DFT results

compound & symmetry & case & functional & result \\
\hline
CoNi₂CuAl₄ & No. 99 & neutral vacancy on the Cu sublattice, 32-atom cell & r²SCAN & average DOS within approximately ±0.4 eV of the Fermi level 0.351 states/eV per atom; spin polarization near the Fermi level 5.96 %; largest on-site spin moment 0.799 Bohr magnetons \\
Ta₂Si & No. 62 & neutral vacancy on the Ta sublattice (9-fold site), 24-atom cell & r²SCAN & average DOS within approximately ±0.4 eV of the Fermi level 0.366 states/eV per atom \\
SrPd₃P & No. 12 & neutral Pd on the Sr site, 30-atom cell & r²SCAN & average DOS within approximately ±0.4 eV of the Fermi level 0.478 states/eV per atom \\
MgZn2-type BaMg₂ & - & La-for-Ba substitution, 1 in 12 & r2SCAN+rVV10 & average DOS within approximately ±0.4 eV of the Fermi level 0.790 states/eV per atom \\